First-principles data

r2SCAN+U gives LiW6CCl18 [P1] a ΔHf of -0.91 eV per atom.
r2SCAN meta-GGA predicts that ScCuAu4 [P4/mmm] has a ΔHf of -0.40 eV per atom.